First-principles data

Compound; Space group; Case; Theory; Remark; Result
V_O near the a-SiO2/1L-MoS2 interface; -; 1.8 Å into the amorphous SiO2 from interface 1, at a site bonded to 2 Si; HISS; "one site in one model; includes a wider rearrangement of the stack; not converged with the cell's size; the same calculation in HSE06 missed its lab check"; Hubbard U of the defect level, U_eff, with q = +1 as the middle charge state -1.61 eV
polar orthorhombic (Pca21) Hf0.5Zr0.5O2 with Ni on 6.25% of the cation sites and compensating vacancies on 3.12% of the O sites; -; stress-free, one quasi-random Hf15Zr15Ni2O62 cell; r2SCAN meta-GGA; not checked against measurements; mean electronic dielectric constant 4.83
gas-phase negative ion formation via e⁻ + MoCl2(NH2) → MoCl(NH2)⁻ + Cl; -; -; PBE0-D3(BJ)//ωB97X-D3(BJ); "not checked against measurements; a ground state's spin is unsure"; thermochemical reaction threshold ΔE(0 K) 3.05 eV
(110) face of molybdenum with 0.5 monolayer of atomic oxygen in a (2×1) superstructure on threefold-coordinated hollow sites; -; reaction SiMe3(NMe2) → SiMe3* + NMe2* (dissociative adsorption), 1.12 nm² cell; r²SCAN+rVV10; this method missed its lab check on barriers; "Ea (relative to the adsorbed state) 0.52 eV; transition-state energy relative to the separated reactants -0.35 eV; reverse barrier 1.35 eV; effective energy barrier (largest climb from any state to any later state on the path) 0.52 eV"
EtOH adsorbed on fluorinated anatase TiO2(101), with 5.2 terminal F and 5.2 bridging F per nm²; -; coverage 0.86 per nm², intact; RPBE-D3//r²SCAN+rVV10; not checked against measurements; adsorption energy E_ads (negative = exothermic) -0.42 eV
gas-phase ion-pair formation e⁻ + Si(nPr)(OMe)3 → Si(OMe)3⁻ + nPr⁺ (rearranged) + e⁻; -; -; PBE0-D3(BJ)//ωB97X-D3(BJ); not checked against measurements; thermochemical reaction threshold ΔE(0 K) 9.72 eV
ZnInGaO4; R3m; Au on Zn's site, with the pure elements as reservoirs; HSE06 hybrid DFT; not checked against measurements; "formation energy ΔEf with the Fermi level at the center of the bandgap 4.75 eV; equilibrium charge state for a mid-gap Fermi level 1 e; charge-state +2 formation energy (EF at the VB maximum) 2.85 eV; charge-state +1 formation energy (EF at the VB maximum) 3.23 eV; charge-state 0 formation energy (EF at the VB maximum) 5.22 eV; charge-state -1 formation energy (EF at the VB maximum) 7.63 eV"
interstitial H at the (211) twin boundary in θ-CuAl2; -; 2.71 solute atoms per nm²; r2SCAN meta-GGA; may include another fault beside the boundary; "minimum H–Al separation 1.77 angstrom; solute-induced expansion normal to the boundary (relative to the clean boundary) 0.05 angstrom"